According to r2SCAN meta-GGA, Al diffusion along the Σ7 (21-30)[0001] symmetric tilt grain boundary in hcp Ru (remark: this method missed its lab check) has an energy change on segregation from the lowest-energy site in bulk Ru (negative if energetically favourable) of -0.75 eV.